DFT results

compound	system	method	remark	log10 of the relative uptake rate on W(110) versus Si₃N₄ at 150 °C	log10 of the relative uptake rate on W(110) versus Si₃N₄ at 250 °C	log10 of the relative uptake rate on W(110) versus Si₃N₄ at 350 °C
clean W(110) vs. a-Si₃N₄, σ(NH₂) = 4.3 nm⁻², σ(NH) = 4.3 nm⁻²	initial uptake of bis(cyclopentadienyl)dihydridomolybdenum with no inhibitor, precursor pressure of 10 Pa	transition-state theory on optB88-vdW//r2SCAN+rVV10 (no better than guessing on published processes)	r2SCAN+rVV10 missed its lab check on sticking probabilities; first steps on ideal surfaces, not a film's selectivity; one patch of a glass that a learned potential made; the slab has a lower form; this approach missed its lab check on selectivity; uptake on W(110) may be too high	18.5	16.1	14.3